Computed values

Ag$_2$CuAsS$_4$ (I$\bar{4}$); r2SCAN; effective mass of electrons 0.13 m_0
Ga4P3As (P3m1), -0.5% biaxial strain in the (11-20) plane; PBEsol+D3(BJ); strain energy per atom 0.585 meV per atom; ⟨σ$_∥$⟩ (tension positive) -0.908 GPa